crystal & space group & case & theory & remark & result \\
\hline
ZrNbCN & Pmma & biaxial ε$_∥$ = +0.5%, (001) plane & r2SCAN meta-GGA & - & density of states within about 0.2 eV of the Fermi level 0.223 states/eV per atom; energy relative to the unstrained cell 1.086 meV/atom; mean in-plane stress, positive in tension 3.115 GPa \\
Ti4PbC2Se & P-6m2 & - & v2-sregTM & - & density of states within about 0.2 eV of the Fermi level 0.466 states/eV per atom \\
MnNiSn$_4$ & P4/mmm & - & DFT (PBEsol) & not the ground state & density of states within about 0.2 eV of the Fermi level 0.572 states/eV per atom; spin polarisation near the Fermi level -26.96 %; largest spin moment on one atom 2.912 μB \\
SnSeTe & C2/m & - & DFT (PBEsol) & doubtful: the average over energy may be far from the value at the Fermi level itself, and can even change the other way & density of states within about 0.2 eV of the Fermi level 0.443 states/eV per atom \\
Cu$_2$Al & I4/mmm & at the lattice parameters of Ni$_2$Al & HSE06 hybrid DFT & - & density of states within about 0.2 eV of the Fermi level 0.179 states/eV per atom; mean Fermi velocity 14.26 10⁵ m/s; shear modulus (Hill average) 65.33 GPa; Young's modulus (Hill average) 177.3 GPa; elastic constant C11 293.7 GPa; elastic constant C12 166.1 GPa \\
Rh$_3$IrAl$_4$ & P4/mmm & at 10 gigapascals & TM & - & density of states within about 0.2 eV of the Fermi level 0.248 states/eV per atom \\
RuAl$_4$Ni$_5$ & P3m1 & - & PBEsol+SOC & - & density of states within about 0.2 eV of the Fermi level 1.088 states/eV per atom; largest spin moment on one atom 0.611 μB; largest orbital moment on one atom, in size 0.063 μB \\
ScPt$_7$ & Fm$\bar{3}$m & - & MN12-SX & doubtful & density of states within about 0.2 eV of the Fermi level 0.752 states/eV per atom \\
Ti$_3$SiB & Cmcm & - & HSEsol & - & density of states within about 0.2 eV of the Fermi level 0.475 states/eV per atom \\
marcasite-type RhN$_2$ & - & - & BLYP & - & density of states within about 0.2 eV of the Fermi level 0.546 states/eV per atom \\
Fe$_2$CoPt$_2$Ni$_3$ & Pmmm & -1.5% uniaxial strain parallel to [100] & DFT (PBEsol) & - & density of states within about 0.2 eV of the Fermi level 0.685 states/eV per atom; spin polarisation near the Fermi level -42.91 %; largest spin moment on one atom 2.910 μB; energy relative to the unstrained cell 1.801 meV/atom; uniaxial stress, positive in tension -2.855 GPa \\
Ba$_2$FePtO$_6$ & Fm$\bar{3}$m & - & OFR2 & - & density of states within about 0.2 eV of the Fermi level 0.475 states/eV per atom; spin polarisation near the Fermi level -30.80 %; largest spin moment on one atom 3.721 μB \\
FePd4Co4 & C2/m & - & DFT (PBEsol) & - & density of states within about 0.2 eV of the Fermi level 0.873 states/eV per atom; spin polarisation near the Fermi level -69.73 %; largest spin moment on one atom 3.059 μB \\
Co$_2$NiGa$_3$ & P4/mmm & biaxial ε$_∥$ = -1.5%, (001) plane & DFT (PBEsol) & - & density of states within about 0.2 eV of the Fermi level 0.474 states/eV per atom; energy relative to the unstrained cell 1.290 meV/atom; mean in-plane stress, positive in tension -1.265 GPa \\
ScNi$_4$Zn & F$\bar{4}$3m & biaxial ε$_∥$ = +1.5%, (001) plane & DFT-LDA & - & density of states within about 0.2 eV of the Fermi level 0.658 states/eV per atom \\
SnVMoS$_6$ & P3m1 & at 2 gigapascals & rev-vdW-DF2 & - & density of states within about 0.2 eV of the Fermi level 0.325 states/eV per atom; spin polarisation near the Fermi level 27.41 %; largest spin moment on one atom 1.005 μB \\